First-principles data

r2SCAN predicts that B trapped at a vacancy of C in hexagonal V2AlC (#194) (B adjacent to 6 V) (remark: not checked against measurements) has a binding energy E_b between the vacancy and the B interstitial (zero-point vibrations omitted, positive if binding is favourable) of 3.72 eV and a ZPE-corrected binding energy of interstitial boron to the vacancy (positive for attraction) of 3.68 eV. r2SCAN+rVV10 on rescaled r2SCAN geometries predicts that B trapped at a vacancy of C in Ta2C (P-3m1) (B next to 6 Ta) (remark: not checked against measurements) has a binding energy E_b between the vacancy and the B interstitial (zero-point vibrations omitted, positive if binding is favourable) of 3.31 eV and a B–vacancy binding energy (relative to interstitial B, positive for attraction, with r2SCAN ZPE correction) of 3.31 eV. r2SCAN+rVV10 on rescaled r2SCAN geometries predicts that B trapped at a vacancy of Ti in tetragonal TiAlN2 (#141) (B-N coordination number 3, one Al leaves its site to form the antisite Al_Ti) (remark: not checked against measurements; the lone vacancy reconstructs, with one Al atom moved from its own site to a site of Ti) has a binding energy E_b between the vacancy and the B interstitial (zero-point vibrations omitted, positive if binding is favourable) of 4.12 eV and a B–vacancy binding energy (relative to interstitial B, positive for attraction, with r2SCAN ZPE correction) of 4.13 eV.